First-principles data

[PBE] 2H-gallium(III) antimonide, -1.5% uniaxial strain along [0001], other dimensions held: ⟨dNN⟩ = 2.674 Å, shortest bond length from Ga to its first coordination sphere = 2.674 Å, maximum distance from Ga to its first-shell neighbors = 2.678 Å
[PBEsol] niobium(IV) selenide, two-dimensional structure, +1.2% uniaxial strain in its plane, at right angles to a shortest lattice vector: ⟨dNN⟩ = 2.585 Å, out-of-plane distance between the outermost atoms = 3.332 Å, shortest bond length from Nb to its first coordination sphere = 2.585 Å, maximum distance from Nb to its first-shell neighbors = 2.595 Å, in-plane transverse strain = -0.423 %
[PBE+D3(BJ)] GeSSe (P2₁/m, monoclinic), on the lattice of SnSSe: ⟨dNN⟩ = 2.516 Å, Ge-site bond length averaged over the 6 nearest neighbours = 2.577 Å
[PBE+D3(BJ)] Td-tungsten(IV) telluride, +0.75% shear strain between [010] and [100]: ⟨dNN⟩ = 2.744 Å, shortest bond length from Te to its first coordination sphere = 2.712 Å, maximum distance from Te to its first-shell neighbors = 2.814 Å
[PBEsol] Ti₂HfSe₆, two-dimensional structure, +1.2% uniaxial strain in its plane, at right angles to a shortest lattice vector: ⟨dNN⟩ = 2.561 Å, out-of-plane distance between the outermost atoms = 3.110 Å, shortest bond length from Hf to its first coordination sphere = 2.628 Å, maximum distance from Hf to its first-shell neighbors = 2.637 Å, in-plane transverse strain = -0.310 %
[PBE+D3(BJ)] Mo₂Nb₂Se₅Te₃ (Pm, monoclinic), +1.6% uniaxial strain along [001], other dimensions held: ⟨dNN⟩ = 2.611 Å, shortest bond length from Mo to its first coordination sphere = 2.543 Å, maximum distance from Mo to its first-shell neighbors = 2.725 Å
[PBEsol] A15 vanadium-gallium, +3.38% shear strain between [110] and [001]: ⟨dNN⟩ = 2.430 Å, shortest bond length from V to its first coordination sphere = 2.361 Å, maximum distance from V to its first-shell neighbors = 2.992 Å
[PBEsol] holmium monoarsenide (Fm-3m, cubic), +3% biaxial strain in the (110) plane, other dimensions held (remark: not the ground state): ⟨dNN⟩ = 2.906 Å, shortest bond length from Ho to its first coordination sphere = 2.906 Å, maximum distance from Ho to its first-shell neighbors = 2.949 Å